First-principles data

| formula | case | functional | remark | C_Q (e²qQ/h) of ⁶⁷Zn [MHz] |
|---|---|---|---|---|
| amorphous Ga-Zn mixed oxide with a molar Ga-to-Zn ratio of 1:5 | Zn atom (bonded to 4 O; 2.44 Å from the defect) (the higher in coupling of 2 such) at interstitial H (charge +1; as a hydroxyl; nearest metals Zn at 2.4 Å, Zn at 2.4 Å, Zn at 2.5 Å, Zn at 2.6 Å and Zn at 2.8 Å) | LAK on r²SCAN geometries | such values missed their lab check; a learned potential made the glass; includes a lasting rearrangement of the glass | 22.4 |
| amorphous Ga-Zn mixed oxide with a molar Ga-to-Zn ratio of 1:2 | Zn atom (bonded to 3 O; to 4 O without the defect; 1.85 Å from the defect) at an O vacancy (charge +2; the missing O was bonded to 3 Zn; nearest metals Zn at 1.8 Å, Zn at 1.9 Å, Ga at 3.0 Å, Ga at 3.1 Å and Ga at 3.2 Å) | HSE06 on r²SCAN geometries | such values missed their lab check; a learned potential made the glass; includes a lasting rearrangement of the glass | 47.2 |